Computed values

Crystal & Symmetry & System & Functional & Remark & Result \\
\hline
Ga + Br system (two neutral atoms in free space) & - & lowest-energy state found, with respect to the isolated atoms & scalar-relativistic Hartree-Fock & not checked against measurements & interaction energy (1.2 Å apart) 49.52 eV; interaction energy (1.3 Å apart) 32.07 eV; interaction energy (1.4 Å apart) 20.28 eV; interaction energy (1.5 Å apart) 12.25 eV; interaction energy (1.6 Å apart) 6.794 eV; interaction energy (1.8 Å apart) 0.655 eV \\
dissociative electron attachment to gas-phase SiF$_2$I yielding I⁻ and SiF$_2$ & - & - & B2GP-PLYP-D3(BJ)//ωB97X-D3(BJ) & not checked against measurements & thermochemical threshold energy at 0 K -1.72 eV \\
silicon (001) (clean, 2x1 reconstruction) & - & gain peak (mostly the Si-H stretch of SiH bonded to three Si) in the infrared difference spectrum (after less before, reacting groups only, field normal to the surface, 20 cm-1 line width) of the step Si2H6(g) → Si2H5* + H* (at the two atoms of one dimer (bare Si and bare Si)), slab model with a cell area of 2.4 nm² & r2SCAN+rVV10 & not checked against measurements; this method's intensities are noisy on Si and Ge, and weak ones by twofold or more; the product may have lower forms & infrared intensity gained (per cell, as that of one line of the same height) 8.9 km/mol \\
Re(0001) with 1.0×10¹⁴ F/cm² on its terrace & - & etch step *ReF3 + *F → ReF4(g) (the Re is an adatom, and takes F from the terrace), in-plane supercell area: 1.05 nm2 & rev-vdW-DF2//r2SCAN+rVV10 & not checked against measurements; a higher saddle may lie on the way & activation barrier 0.75 eV; reverse barrier (from the adsorbed products) 0.27 eV \\
amorphous phase of PdAl & - & amorphized by a melt-quench cycle & LDA on PBEsol geometries & a learned potential made the glass & density of states at the Fermi level 0.30 states/(eV atom); energy above the P213 crystal 0.218 eV/atom \\
InGaZnO$_4$ in the amorphous phase & - & O atom (neighbours Ga at 1.86 Å (which has 3 O), In at 2.10 Å (6 O), In at 2.25 Å (6 O); 2.81 Å from the defect) at interstitial H (charge -1; as H on metal; nearest metals Ga at 1.6 Å, Zn at 2.9 Å, Ga at 3.2 Å, In at 3.2 Å and Ga at 3.3 Å) & LAK ΔSCF on r2SCAN geometries & not checked against measurements; a learned potential made the glass; usually not the lowest form at this charge; without the cell's charged background, about 0.2 eV higher per unit of positive charge & core-level O 1s binding-energy shift (relative to its element's mean in the defect-free film) -0.60 eV \\
Ru + Cs system (two neutral atoms in free space) & - & lowest-energy state found, with respect to the isolated atoms & scalar-relativistic MP2 & not checked against measurements & interaction energy (0.8 Å apart) 668.8 eV; interaction energy (0.9 Å apart) 425.7 eV; interaction energy (1 Å apart) 272.9 eV; interaction energy (1.1 Å apart) 174.1 eV; interaction energy (1.2 Å apart) 111.7 eV; interaction energy (1.3 Å apart) 71.71 eV \\
silicon-doped tetragonal ZrO$_2$ (P42/nmc) at 6.25% cation substitution, dopants stacked in consecutive adjacent cation planes normal to the polar structure's c axis & - & Zr$_{30}$Si$_2$O$_{64}$ cell at its equilibrium lattice parameters & r2SCAN+rVV10 & this method missed its lab check & energy relative to the polar Pca21 phase -64.3 meV per formula unit \\
amorphous In-Ga-O with In:Ga = 1:1 & - & In atom (bonded to 5 O; to 6 O without the defect; 2.61 Å from the defect) at an O vacancy holding one H (charge -1; as H on metal; the missing O was bonded to 4 In; nearest metals In at 2.1 Å, In at 2.3 Å, In at 2.3 Å, In at 2.6 Å and Ga at 3.1 Å) & HSE06 on r2SCAN geometries & such values missed their lab check, which had only other elements; a learned potential made the glass; it may ionize in a larger cell; metals trap two of the electrons, and in HSE06 such forms are almost never as stable as charge +1 & quadrupole coupling C_Q of ¹¹⁵In -353 MHz \\
capacitor at V = 0 (film: wurtzite Al$_{0.67}$Sc$_{0.33}$N (0001), both electrodes: TiN (111) with Ti termination) & - & 10 cation layers thick, ordered alloy with zigzag minority-cation chains, rock-salt TiN strained to match the film, abrupt single-domain model, interface with the polarization pointing toward it & r2SCAN+rVV10 & not checked against measurements; the electrode is strained by up to 5.6% & distance from the film's outermost cations to the electrode's first plane 2.60 Å; buckling of the electrode's first plane 0.21 Å; Bader charge of the nearer half of the electrode 0.01 e/nm²; mean Bader charge of the film's outermost N -2.23 e; greatest height of the film's N beyond its outermost cations -0.51 Å \\
bare α-Al2O3(0001) & - & intact adsorbed SiH2I2, coverage 0.73 per nm² & r2SCAN on r2SCAN+rVV10 geometries & at best metastable, as a reacted form is lower & shift of the vacuum level by the adsorbate (relative to the adsorbate-free surface) 0.16 eV \\
gas-phase dissociative ionization e⁻ + BH(OMe) → B(OMe)⁺ + H + 2 e⁻ & - & - & ωB97M-V//ωB97X-D3(BJ) & not checked against measurements & thermochemical threshold energy at 0 K 11.28 eV \\
reaction Mo((CH3)3CN)2* → Mo(CH3C(CH2)(CH3)N)((CH3)3CN)* + H* on Mo/N-terminated β-Mo2N(001) & - & - & optB88-vdW//rev-vdW-DF2 & the same calculation in rev-vdW-DF2 missed its lab check; the program warned about an electronic state & activation barrier from the adsorbed reactant 0.90 eV \\
gaseous GaClBr2⁻ & - & doublet, anion of: dibromochlorogallium & ωB97X-D3(BJ) & - & zero-point energy 0.069 eV \\
gas-phase dissociative electron attachment e⁻ + InMeBr2 → InBr2 + CH3⁻ & - & - & B2GP-PLYP-D3(BJ)//ωB97X-D3(BJ) & not checked against measurements & thermochemical threshold energy at 0 K 2.57 eV \\
a-In–Ga–Zn–O with cation ratio In:Ga:Zn = 2:2:1 & - & In atom (bonded to 5 O at 2.06 to 2.26 Å), quenched sample no. 3, free of defects & r2SCAN with semicore states & such values missed their lab check, which had only other elements; a learned potential made the glass & quadrupole coupling C_Q of ¹¹⁵In 308 MHz \\
reaction Ru(C2H5)Cp(CO)2* + O* → Ru(cyclo[CCHCHCHCH])(C2H5)(CO)2* + OH* on Ru(0001) & - & - & optB88-vdW//rev-vdW-DF2 & the same calculation in rev-vdW-DF2 missed its lab check & activation barrier from the separately adsorbed reactants 1.21 eV \\
net deposition reaction Ni(CH$_2$CHCH$_2$)$_2$ (g) + 6 SiH$_2$I$_2$ (g) -> NiSi$_2$ (s) + 4 SiHI$_3$ (g) + 2 CH$_3$CHCH$_2$ (g) + 3 H$_2$ (g) & - & - & ωB97M(2) with measured sublimation enthalpies and rev-vdW-DF2's formation energy of the solid & the same calculation in ωB97M-V missed its lab check & reaction enthalpy at 298 K -1.93 eV \\
SiF(CH3)3 adsorbed on W(110) & - & - & r2SCAN+rVV10//rev-vdW-DF2 & the same calculation in rev-vdW-DF2 missed its lab check on binding energies & harmonic free energy of adsorption at 10 Pa (200 °C) 0.48 eV; harmonic free energy of adsorption at 10 Pa (300 °C) 0.72 eV; harmonic free energy of adsorption at 10 Pa (400 °C) 0.95 eV \\
amorphous SiO$_2$ surface with an OH density of 4.1 nm⁻² & - & reaction O-H* + Ru(EtCp)2 → O-Ru(EtCp)* + EtCpH (Ru(EtCp)2 = bis(ethylcyclopentadienyl)ruthenium) at a full inhibitor layer of CF3COOH (bound by CF3COOH + OH* → C2O2F3* + H2O; 3.4 per nm²), less one molecule per cell,, 1.45 nm² periodic slab model & HSE06-D3(BJ)//r2SCAN+rVV10 & not checked against measurements; an unconfirmed saddle; one patch of a glass that a learned potential made; the slab has a lower form & transition-state energy (relative to the separated reactants) 2.11 eV; activation barrier (from the adsorbed state) 2.90 eV \\
gas-phase reaction PH2(tBu) + NH3 → PH2(NH2) + isobutane & - & - & transition-state theory on ωB97M-V//PBE0-D3(BJ) & not checked against measurements; the barrier from the reactants' complex may be much higher & log10 of the rate per molecule in s⁻¹ under 100 Pa of the co-reactant (200 °C) -29.2; log10 of the rate per molecule in s⁻¹ under 100 Pa of the co-reactant (300 °C) -23.7; log10 of the rate per molecule in s⁻¹ under 100 Pa of the co-reactant (400 °C) -19.8 \\
cubic Al$_3$Sc & Pm$\bar{3}$m, No. 221 & superlattice extrinsic stacking fault (SESF) on (111), 1/3[$\bar{1}$$\bar{1}$2] shear on each of two adjacent planes & PBEsol on r2SCAN geometries & the same calculation in r2SCAN missed its lab check & fault energy 157 mJ/m² \\
gas-phase dissociation Sn(vinyl)3⁺ → Sn(vinyl)2⁺ + C2H3 & - & - & ωB97M-V//ωB97X-D3(BJ) & not checked against measurements & dissociation energy at 0 K 3.39 eV \\
a-In–Ga–Zn–O with cation ratio In:Ga:Zn = 1:3:2 & - & O atom (bonded to 2 Ga and 2 Zn; 2.99 Å from the defect) at an O vacancy holding one H (charge -1; as H on metal; the missing O was bonded to 1 In, 1 Ga and 1 Zn; nearest metals Zn at 1.5 Å, Ga at 1.6 Å, In at 2.4 Å, Ga at 3.1 Å and Zn at 3.3 Å) & LAK on r2SCAN geometries & such values missed their lab check; a learned potential made the glass; the structure isn't a minimum in HSE06; metals trap two of the electrons, and in HSE06 such forms are almost never as stable as charge +1 & quadrupole coupling C_Q of ¹⁷O -1.73 MHz \\